Simulation summary

| crystal | case | method | remark | E − EV of amorphous InGa₃Zn₂O₈ for the vertical +1 → +2 transition [eV] | E_rel (q: +1 → +2, after the vertical transition) [eV] | mass-weighted distortion ΔQ (+2/+1) [amu^½ Å] |
|---|---|---|---|---|---|---|
| interstitial In near the interface of amorphous Al2O3 on amorphous InGa3Zn2O8 | 4.9 Å into the amorphous Al2O3 from interface 2, bonded to 5 O at charge +3, bonded to 2 O at charge +1 | HSE06 | one site in one model; one charge is only metastable; includes a wider rearrangement of the stack; the defect moves or rebonds away from this site; this method missed its lab check; includes rebonding | 1.33 | 1.60 | 5.5 |